wurtzite AlN (space group P63mc), S on N's site next to a vacancy of Al, in its lowest form at each charge; r2SCAN meta-GGA (remark: not checked against measurements); acceptor ionization energy (1-/0): 1.54 eV; pressure coefficient of the (0/-1) transition level relative to the valence band maximum: 2 meV/GPa; pressure derivative of the (0/-1) level depth below the conduction-band minimum: 40 meV/GPa
beta-Ga2O3 (space group C2/m), oxygen-site nitrogen paired with hydrogen in an interstitial position, on the O site with 3 Ga neighbours at a mean 1.87 Å, net spin 1 μB at charge +1 and 0 μB at charge 0, in a metastable form at charge 0; HISS (remark: one charge is never the lowest (negative U); this method missed its lab check); (0/1+) charge transition level above the VBM: 3.34 eV; donor ionization energy (0/1+): 2.05 eV
alpha-quartz O2Si, oxygen-site sulfur paired with silicon-site zirconium, in its lowest form at each charge; DD-r2SCAN (remark: not checked against measurements); (1+/2+) charge transition level above the VBM: 3.03 eV
wurtzite GaN, nitrogen-site fluorine paired with a missing gallium atom, in its lowest form at each charge; r2SCAN meta-GGA (remark: not checked against measurements); acceptor ionization energy (1-/0): 1.10 eV; pressure coefficient of the (0/-1) transition level relative to the valence band maximum: 0 meV/GPa; pressure derivative of the (0/-1) level depth below the conduction-band minimum: 35 meV/GPa
vacancy of Sn beside an adatom of H in free-standing monolayer 1T-SnS2; r2SCAN+rVV10 with spin–orbit coupling (remark: the same atoms are lower as another defect; such values missed their lab check); (1+/2+) charge transition level above the VBM: -0.69 eV; (1+/2+) charge transition level below the CBM: 2.65 eV; (+2/+1) charge transition level relative to the vacuum level: -7.80 eV
ordered Hf0.5Zr0.5O2 (space group P-1), zirconium-site lithium, an ordered alloy; DD-RSH-CAM; (3-/1-) charge transition level above the VBM: 2.43 eV; (3-/1-) charge transition level below the CBM: 4.10 eV
diamond cubic Si (space group Fd-3m), substitutional sulfur dopant paired with a substitutional zinc dopant, in its lowest form at each charge; HSE06 hybrid DFT; (0/1+) charge transition level above the VBM: 0.04 eV; pressure coefficient of the (+1/0) transition level relative to the valence band maximum: -6 meV/GPa; pressure derivative of the (+1/0) level depth below the conduction-band minimum: -11 meV/GPa
cubic ordered Mg0.125Zn0.875Se (space group F-43m), platinum in an interstitial position, an ordered alloy; DD-RSH-CAM (remark: a lower state may be missing; spin-orbit coupling matters here, and is left out; less sure for a partly filled d or f shell; this method missed its lab check); (1+/2+) charge transition level above the VBM: 0.60 eV; (1+/2+) charge transition level below the CBM: 2.60 eV; (0/1+) charge transition level above the VBM: 0.96 eV; donor ionization energy (0/1+): 2.25 eV
bixbyite In2O3 (space group Ia-3), indium-site magnesium paired with a missing oxygen atom, on the In site with 6 O neighbours at a mean 2.19 Å, net spin 1 μB at charge +2 and 0 μB at charge +1, in a metastable form at charge +1; HISS (remark: the host itself traps this carrier about as well; this method missed its lab check); (1+/2+) charge transition level above the VBM: 0.66 eV; (1+/2+) charge transition level below the CBM: 2.89 eV
triclinic ordered GeSe0.75S0.25 (space group P-1), selenium-site phosphorus, an ordered alloy, on the 2i site with 3 Ge neighbours at a mean 2.56 Å; HSE06 hybrid DFT (remark: a charge may not be stable; not checked against measurements); (1-/1+) charge transition level above the VBM: 0.07 eV; (1-/1+) charge transition level below the CBM: 1.40 eV
hexagonal La2O3, oxygen-site carbon, net spin 1 μB at charge +5 and 0 μB at charge +4, in a metastable form at charge +4; DD-r2SCAN (remark: one charge is never the lowest (negative U); an unsure charge correction); (4+/5+) charge transition level above the VBM: 3.01 eV; (4+/5+) charge transition level below the CBM: 3.02 eV
Al4Sb3As (space group P-43m), H on As's site, an ordered alloy; DD-RSH-CAM (remark: spin-orbit coupling matters here, and is left out; a charge may not be stable); acceptor ionization energy (1-/0): 1.10 eV; (1-/0) charge transition level below the CBM: 0.37 eV; (2-/1-) charge transition level above the VBM: 1.12 eV; (2-/1-) charge transition level below the CBM: 0.35 eV
InAl7N8 (space group Cm), Li on Al's site, an ordered alloy, on the 2a site with 4 N neighbours at a mean 1.91 Å; DD-RSH-CAM (remark: a lower state may be missing); acceptor ionization energy (1-/0): 1.51 eV; (1-/0) charge transition level below the CBM: 3.71 eV; (2-/1-) charge transition level above the VBM: 2.27 eV; (2-/1-) charge transition level below the CBM: 2.94 eV
c-AsB, antisite arsenic on the boron sublattice paired with boron-site beryllium, in its lowest form at each charge; HSE06 hybrid DFT (remark: not checked against measurements); (0/1+) charge transition level above the VBM: 1.20 eV; pressure coefficient of the (+1/0) transition level relative to the valence band maximum: 5 meV/GPa; pressure derivative of the (+1/0) level depth below the conduction-band minimum: -11 meV/GPa
cubic ordered Mg0.75Cd0.25Te (space group P-43m), tellurium-site bromine, an ordered alloy; DD-RSH-CAM (remark: spin-orbit coupling matters here, and is left out; this method missed its lab check); (1-/1+) charge transition level above the VBM: 2.83 eV; (1-/1+) charge transition level below the CBM: 0.53 eV
rhombohedral AlLaO3 (space group R-3c), lanthanum-site rhodium; DD-RSH-CAM (remark: less sure for a partly filled d or f shell; r2SCAN misplaces the host's 4f levels; a charge may not be stable; the carriers may be the host's own; the host's gap may be too wide); (3+/4+) charge transition level above the VBM: 0.01 eV; (3+/4+) charge transition level below the CBM: 6.41 eV